DFT results

According to r²SCAN+rVV10 with HSE06 band edges, the YCuS₂(001)/Te(10-10) heterointerface has a valence-band offset (YCuS₂ minus Te) of -1.08 eV and a conduction-band offset (YCuS₂ minus Te) of 1.16 eV. According to r²SCAN+rVV10 with HSE06 band edges, the InBr(010)/SrGd₂O₄(001) heterointerface (remark: 4f levels left out) has a valence-band offset (InBr minus SrGd₂O₄) of 2.06 eV and a conduction-band offset (InBr minus SrGd₂O₄) of -1.72 eV. At the r²SCAN+rVV10 with HSE06 band edges level, the Bi₂O₃(010)/ZnF₂(101) heterointerface shows a valence-band offset (Bi₂O₃ minus ZnF₂) of 3.04 eV. According to r²SCAN+rVV10 with HSE06 band edges, the GaAs(110)/AlInAs₂(100) [zincblende (110)] heterointerface, coincidence cell 3 (remark: this method missed its lab check) has a valence-band offset (GaAs minus AlInAs₂) of 0.21 eV and a conduction-band offset (GaAs minus AlInAs₂) of 0.12 eV.